{"formula": "4H-silicon carbide", "case": "(N_C + Nᵢ) complex, at the h site of C, total magnetic moment 1 μ_B for q = +1 and 0 μ_B for q = 0, metastable configuration for q = +1", "xc": "HSE06 + one-dimensional multiphonon theory", "remark": "such values missed their lab check badly, and real capture can be far faster", "direct NMP hole capture cross section, 300 K, charge state 0 [cm²]": 2.3e-16, "direct NMP hole capture cross section, 150 K, charge state 0 [cm²]": 3.3e-16, "direct NMP hole capture cross section, 450 K, charge state 0 [cm²]": 1.9e-16, "hole capture coefficient Cp at room temperature by direct multiphonon capture, initial charge state 0 [cm³/s]": 2.1e-09, "Ea of the hole-capture cross-section σp(T) around 300 K (initial charge state q = 0) [eV]": -0.01}
{"formula": "monoclinic hafnium dioxide", "sg": "P2₁/c, No. 14", "case": "(Mg_Hf + Ti_Hf) complex, net spin moment: 0 μB for charge 0, 1 μB for charge -1, metastable defect configuration for charge 0", "xc": "DD-r2SCAN + one-dimensional multiphonon theory with HSE06 coupling", "remark": "may be a broken-symmetry spin state; one charge is never the lowest (negative U); the carrier changes its orbital on the way; the host also self-traps holes; from an extrapolated curve; near or past the s-wave limit, so it only shows fast capture; such values missed their lab check badly, and real capture can be far faster", "direct NMP hole capture cross section, 300 K, charge state -1 [cm²]": 1.1e-12}
{"formula": "alpha-aluminium oxide", "sg": "R3̄c, No. 167", "case": "Cuᵢ, net spin moment: 1 μB for charge 0, 0 μB for charge -1, metastable defect configuration for charge 0", "xc": "HSE06 + one-dimensional multiphonon theory", "remark": "one charge is never the lowest (negative U); one vibration describes it poorly; near or past the s-wave limit, so it only shows fast capture; such values missed their lab check badly, and real capture can be far faster", "electron capture cross section by direct multiphonon emission at room temperature for the defect in charge state 0 [cm²]": 1.8e-13, "electron capture cross section by direct multiphonon emission at 150 K for the defect in charge state 0 [cm²]": 2.4e-13, "electron capture cross section by direct multiphonon emission at 450 K for the defect in charge state 0 [cm²]": 1.5e-13, "electron trapping coefficient at room temperature via direct multiphonon emission, trap charge state 0 prior to capture [cm³/s]": 3.3e-06, "thermal activation energy of σn near 300 K, electron capture at q = 0 [eV]": -0.01}